| formula | system | theory | remark | energy change on moving the solute from a substitutional site in bulk NiSi to the segregation site [eV] |
|---|---|---|---|---|
| zinc substituted for nickel at the (110) twin boundary in MnP-structured NiSi | segregation site: most open Ni, boundary area per solute atom = 0.68 nm² | r2SCAN | not checked against measurements | -0.55 |